BaZnAsF (P4/nmm); DFT (r2SCAN); Fröhlich polaron constant α of conduction electrons 1.07; polaron binding energy for electrons 32 meV; polaron effective mass m*p (electron) 0.29 m₀; average longitudinal optical (LO) phonon energy 29 meV
Sr2Bi2O2S3 (C2/m); DFT (r2SCAN); Fröhlich polaron constant α of conduction electrons 1.94; polaron binding energy for electrons 63 meV; polaron effective mass m*p (electron) 0.70 m₀; Fröhlich coupling constant α for holes 2.05; h⁺ polaron binding energy 68 meV; polaron mass for holes 0.88 m₀
C6H5O3PSn (Cc); r²SCAN+rVV10 and r²SCAN; Fröhlich polaron constant α of conduction electrons 3.57; polaron binding energy for electrons 158 meV; polaron effective mass m*p (electron) 6.1 m₀; average longitudinal optical (LO) phonon energy 42 meV
BaGa2GeS6 (P1); DFT (r2SCAN); Fröhlich polaron constant α of conduction electrons 3.61; polaron binding energy for electrons 81 meV; average longitudinal optical (LO) phonon energy 21 meV